{"formula": "Ni(NO₃)(H₂O)₅+ + NO₃- = Ni(NO₃)₂(H₂O)₄ + H₂O (aqueous)", "case": "ligand, in any protonation state: nitrate", "xc": "ωB97M-V/SMD//B3LYP-D4 with 12 explicit outer waters", "remark": "this method missed its lab check; the method's mean absolute error on like measurements is 1.8 log units", "log10 of the binding constant at 25 °C": 1.9, "standard Gibbs energy of reaction at 25 °C [kJ/mol]": -11.0}